compound & system & theory & remark & areal density of contacts from the film's Al to the electrode's Nb [per nm²] & shortest length of contacts from the film's Al to the electrode's Nb [Å] & mean length of contacts from the film's Al to the electrode's Nb [Å] & areal density of contacts from the film's Sc to the electrode's Nb [per nm²] & shortest length of contacts from the film's Sc to the electrode's Nb [Å] & mean length of contacts from the film's Sc to the electrode's Nb [Å] \\
\hline
wurtzite Al₀.₆₇Sc₀.₃₃N(0001) film sandwiched between two Mo(110) electrodes under short-circuit boundary conditions & 8 cation planes thick, ordered alloy with zigzag chains of the rarer cation, bcc Mo strained to fit the film, abrupt single-domain model, with Nb in place of the metal of the electrode's first plane at its top interface, polarized toward the top interface, at the interface that the polarization points toward & r2SCAN+rVV10 & not checked against measurements & 14.5 & 2.91 & 3.06 & 16.9 & 2.98 & 3.61 \\